{"compound": "otherwise H-covered Si(001)-2×1", "system": "reaction SiH3CH3(g) → SiH2CH3* + H* (dissociative adsorption) at the two atoms of one dimer (bare Si and bare Si), 2.36 nm² cell", "method": "transition-state theory on rev-vdW-DF2//r2SCAN+rVV10", "remark": "r2SCAN+rVV10 missed its lab check on barriers", "log10 of the rate of crossing the barrier in s⁻¹ (from the gas at 1 Torr, per free site, 400 °C)": 2.1, "log10 of the rate of crossing the barrier in s⁻¹ (from the gas at 1 Torr, per free site, 600 °C)": 2.0, "log10 of the rate of crossing the barrier in s⁻¹ (from the gas at 1 Torr, per free site, 800 °C)": 2.0, "log10 of the rate of crossing the barrier in s⁻¹ (from the gas at 1 Torr, per free site, 1000 °C)": 2.0, "log10 of the rate constant of crossing the barrier in s⁻¹ (from the adsorbed state, 400 °C)": 9.8, "log10 of the rate constant of crossing the barrier in s⁻¹ (from the adsorbed state, 600 °C)": 10.2}